Simulation summary

## bare molybdenum(110), reaction MoO2Br2 → MoO2Br* + Br* at a full inhibitor layer of acetic acid (bound by AcOH → C2H3O* + O* + ½ H2; 3.9 per nm²), less one molecule per cell,, in-plane cell area 1.54 nm²
optB88-vdW//r2SCAN+rVV10 results
remark: not checked against measurements
ΔE_rxn (separated reactants → adsorbed products): -2.96 eV

## a-MoO3 with 4.1 OH/nm² (Mo native oxide model), reaction O-H* + RuO4 → O-RuO3(OH)*, in-plane cell area 1.46 nm²
HSE06-D3(BJ)//r2SCAN+rVV10 results
remark: not checked against measurements; one patch of a glass that a learned potential made
ΔE_rxn (separated reactants → adsorbed products): 0.56 eV

## *MoOCl4 → *MoCl4 + *O on Mo5Si3(110) (Si-terminated)
r2SCAN+rVV10//rev-vdW-DF2 results
remark: this method puts whole depositions too far uphill; a bond is so stretched that an adsorbate may be little more than its pieces
reaction energy at infinite separation of the adsorbed species: -1.07 eV

## a-Si3N4 with 4.3 NH2/nm² and 4.3 NH/nm², reaction N-H* + HfCp(NMe2)3 → N-Hf(C5H5)(NMe2)2* + HNMe2 (HfCp(NMe2)3 = (cyclopentadienyl)tris(dimethylamido)hafnium) at a full inhibitor layer of acetic acid (bound by AcOH + NH2* → C2H3O2* + NH3; 4.3 per nm²), in-plane cell area 1.16 nm²
r2SCAN+rVV10 results
remark: not checked against measurements; its edge-sharing tetrahedra may be unusually reactive; one patch of a glass that a learned potential made; the slab has a lower form
ΔE_r for non-interacting reactants going to non-interacting products: 0.28 eV

## Si(110) surface with each topmost Si atom bonded to one F atom, etch step (*Si)SiF3 + *Si-F → *Si-*Si + SiF4(g) (SiF4 leaving, with a neighbour's F; once the site has reacted with 2 F2), A_cell = 1.25 nm²
rev-vdW-DF2//r2SCAN+rVV10 results
remark: not checked against measurements; may include the relief of strain in an etched pit
reaction energy (to the adsorbed products, before desorption): -1.25 eV

## methylated a-SiO2 (SiOCH model) with 2.8 Si-CH3 and 1.4 OH per nm², reaction O-[C6H15Si]* + Ru(EtCp)2 → O-Ru(EtCp)* + [C6H15Si]EtCp (Ru(EtCp)2 = bis(ethylcyclopentadienyl)ruthenium) at a full inhibitor layer of butyl(dimethylamino)dimethylsilane (bound by SiMe2(nBu)(NMe2) + H* → SiC6H15* + C2H7N; 0.7 per nm²), in-plane cell area 1.45 nm²
optB88-vdW//r2SCAN+rVV10 results
remark: not checked against measurements; one patch of a glass that a learned potential made; the slab may have a lower form
ΔE_rxn (separated reactants → adsorbed products): 2.17 eV
ΔE_r for non-interacting reactants going to non-interacting products: 3.51 eV

## the reaction C2H6* → C2H5* + H* on Al/Ni-terminated NiAl(110)
optB88-vdW//rev-vdW-DF2 results
remark: not checked against measurements
reaction energy at infinite separation of the adsorbed species: 0.70 eV

## amorphous HfO2 with 6.7 OH per nm², reaction OH* + Hacac → acac* + H2O (Hacac = acetylacetone (enol)), 1.19 nm² cell
rev-vdW-DF2//r2SCAN+rVV10 results
remark: not checked against measurements; one patch of a glass that a learned potential made
ΔE_rxn (separated reactants → adsorbed products): -0.98 eV
ΔE_r for non-interacting reactants going to non-interacting products: -0.39 eV
by-product desorption energy: 0.60 eV

## surface reaction SiOC(CH3)(CHC(CH3)(O))(ads) → acac(ads) + Si(ads) on Ir(211), acac: acetylacetonate
optB88-vdW//rev-vdW-DF2 results
remark: not checked against measurements
reaction energy at infinite separation of the adsorbed species: 0.21 eV

## the reaction CH3CHC(O)CHC* → CH2CHC(O)CHC* + H* on Ru(0001)
optB88-vdW//rev-vdW-DF2 results
remark: not checked against measurements
reaction energy at infinite separation of the adsorbed species: -0.32 eV

## elementary step CH3CH2OH* + * → CH3CHOH* + H* on W(110)
rev-vdW-DF2 results
remark: not checked against measurements
reaction energy at infinite separation of the adsorbed species: -0.52 eV

## CCHC(O)CHCC* dissociation into CCHC(O)CHC* and C* on Rh(211)
rev-vdW-DF2 results
remark: not checked against measurements
reaction energy at infinite separation of the adsorbed species: -0.53 eV

## SiHCl2* dissociation to SiCl2* + H* on Ni-terminated δ-Ni2Si(100) (cell axes ordered b < a < c)
optB88-vdW//rev-vdW-DF2 results
remark: not checked against measurements
reaction energy at infinite separation of the adsorbed species: 0.22 eV

## amorphous TiO2 with 4.1 OH/nm², reaction Mo(MeCp)(CO)2(NO) → Mo(CO)2(NO)* + MeCp* (Mo(MeCp)(CO)2(NO) = dicarbonyl(methylcyclopentadienyl)(nitrosyl)molybdenum), in-plane cell area 1.46 nm²
rev-vdW-DF2//r2SCAN+rVV10 results
remark: not checked against measurements; one patch of a glass that a learned potential made
reaction energy to the adsorbed products relative to the separated reactants (annealed surface): -0.04 eV

## *SiH2Cl2 → *SiHCl2 + *H on NiSi2(111) (Si-terminated)
RPBE//rev-vdW-DF2 results
remark: not checked against measurements
reaction energy at infinite separation of the adsorbed species: -0.63 eV

## the reaction Mo((CH3)3CNH)N* → MoN* + (CH3)3CNH* on Mo/N-terminated β-Mo2N(001)
rev-vdW-DF2 results
remark: this method puts whole depositions too far uphill
reaction energy at infinite separation of the adsorbed species: 0.60 eV

## InP (001) (2x4 mixed-dimer reconstruction, otherwise clean), reaction CH3* + H* → CH4(g) (recombinative desorption) at the two atoms of one dimer (In-CH3 and P-H), in-plane supercell area 2.77 nm²
RPBE//r2SCAN+rVV10 results
remark: not checked against measurements
ΔE to the non-interacting products (reaction energy): -0.41 eV
reaction energy with products still adsorbed: -0.36 eV
product desorption energy: -0.06 eV

## bare cobalt(0001), reaction AlMe3 → AlMe2* + Me* (AlMe3 = trimethylaluminium), in-plane cell area 0.84 nm²
r2SCAN+rVV10 results
remark: not checked against measurements
ΔE_rxn (separated reactants → adsorbed products): -1.92 eV

## amorphous Al2O3 with 7.2 OH/nm², reaction O-H* + MoCl5 → O-MoCl4* + HCl, in-plane cell area 1.11 nm²
HSE06-D3(BJ)//r2SCAN+rVV10 results
remark: not checked against measurements; one patch of a glass that a learned potential made; the slab has a lower form
ΔE_rxn (separated reactants → separated products, surface annealed): -2.03 eV

## the reaction SiC* → C* + Si* on Al/Sc-terminated Al3Sc(111)
RPBE//rev-vdW-DF2 results
remark: not checked against measurements; an adsorbed atom has sunk below the surface
reaction energy at infinite separation of the adsorbed species: -0.71 eV

## CH* dissociation to C* and H* on TaSi2(10-12) terminated by Si
rev-vdW-DF2 results
remark: not checked against measurements; the surface itself rearranges
reaction energy at infinite separation of the adsorbed species: 0.79 eV

## reaction Si(CH3)(N(C(CH3)(NCH3))(CH3))* → SiN(C(CH3)(NCH3))(CH3)* + CH3* on Cu(111)
rev-vdW-DF2 results
remark: not checked against measurements
reaction energy at infinite separation of the adsorbed species: 0.88 eV

## *CH2NCH → *CHNCH + *H on t-MoSi2(112) (tetragonal phase, Si-terminated)
optB88-vdW//rev-vdW-DF2 results
remark: not checked against measurements; the surface itself rearranges
reaction energy at infinite separation of the adsorbed species: 0.39 eV

## *Nb(CH3)Cl → *Nb(CH3) + *Cl on NbSi2(10-12) (Si-terminated)
r2SCAN+rVV10//rev-vdW-DF2 results
remark: this method puts whole depositions too far uphill
reaction energy at infinite separation of the adsorbed species: 0.27 eV